First-principles data

detailed balance with unit sticking on r²SCAN+rVV10//rev-vdW-DF2 run on CH3I adsorbate on a Mo/Si-terminated (110) slab of tetragonal MoSi2 (remark: the same calculation in rev-vdW-DF2 missed its lab check on binding energies) finished: log10 k_des(200 °C) in s⁻¹ = 4.6, log10 k_des(300 °C) in s⁻¹ = 6.4, log10 k_des(400 °C) in s⁻¹ = 7.6
detailed balance with unit sticking on optB88-vdW//rev-vdW-DF2 run on C2H2 adsorbed on Al/Cu-terminated θ-CuAl2(101) (remark: the same calculation in rev-vdW-DF2 missed its lab check on binding energies) finished: log10 k_des(200 °C) in s⁻¹ = -3.9, log10 k_des(300 °C) in s⁻¹ = -0.3, log10 k_des(400 °C) in s⁻¹ = 2.3
detailed balance with unit sticking on r²SCAN+rVV10//rev-vdW-DF2 run on N2H4 adsorbed on the Ir(100) surface (remark: the same calculation in rev-vdW-DF2 missed its lab check on binding energies) finished: log10 k_des(200 °C) in s⁻¹ = -5.4, log10 k_des(300 °C) in s⁻¹ = -1.4, log10 k_des(400 °C) in s⁻¹ = 1.3
detailed balance with unit sticking on r²SCAN+rVV10//rev-vdW-DF2 run on SiF3N(CH3)2 adsorbed on the (010) surface of NiSi with mixed Ni/Si termination (lattice parameters b < a < c) (remark: the same calculation in rev-vdW-DF2 missed its lab check on binding energies) finished: log10 k_des(200 °C) in s⁻¹ = 9.9, log10 k_des(300 °C) in s⁻¹ = 11.2, log10 k_des(400 °C) in s⁻¹ = 12.1